DFT results

| compound | symmetry | system | functional | result |
|---|---|---|---|---|
| tetragonal ordered Sr0.5Ca1.5Zn | P4mm | (1 1 0) facet, 10.5 Å thick film | HISS | calculated energy band gap 0.00 eV |
| monoclinic In5AlP5As | Cm | neutral interstitial O, 36 atoms/cell | HISS+SOC | calculated widest band gap in the vicinity of the Fermi level 1.923 eV; calculated E_gap (HOMO-LUMO) 1.923 eV |